Calculated properties

Task: estimate the OFR2 result for Ru3NiAl4 [Pmmm].
Answer: calculated band gap 0.0 eV

Q: What does rev-vdW-DF2 give for Sc2Ag3 [I4/mmm]?
A: The cell volume per atom is 19 Å³ per atom.